{"formula": "CaLaPTe", "sg": "R3m", "case": "neutral La-on-Ca antisite, 28-atom cell", "xc": "r2SCAN", "calculated largest gap near E_F [eV]": 1.006, "calculated gap between the highest occupied and lowest unoccupied levels [eV]": 0.000}
{"formula": "Cu₂CaSiS₄", "sg": "No. 121", "case": "Co replacing Cu (Co_Cu), 1 in 8", "xc": "LDA", "remark": "doubtful", "calculated largest gap near E_F [eV]": 0.674}
{"formula": "TaLaBa₂O₆", "sg": "No. 148", "case": "Nb replacing Ta (Nb_Ta), 25% Nb", "xc": "BLYP", "calculated largest gap near E_F [eV]": 3.453, "calculated gap between the highest occupied and lowest unoccupied levels [eV]": 3.453}
{"formula": "Be₂SeTe", "sg": "No. 122", "case": "I replacing Te (I_Te), 1 in 16", "xc": "HSE06", "calculated largest gap near E_F [eV]": 2.777, "calculated gap between the highest occupied and lowest unoccupied levels [eV]": 0.000}